First-principles data

* HfCoAl (space group P-62m): r²SCAN wavelength (dip in reflectance) 400 nm, reflectance (dip in reflectance) 50 %
* La2RhTe (space group #166): r2SCAN+rVV10 wavelength (dip in reflectance) 660 nm, reflectance (dip in reflectance) 31 %
* HfTi2Ga4 (space group I4/mmm): r²SCAN wavelength (dip in reflectance) 550 nm, reflectance (dip in reflectance) 44 %
* RhPd2Al4 (space group #65): r²SCAN wavelength (dip in reflectance) 390 nm, reflectance (dip in reflectance) 28 %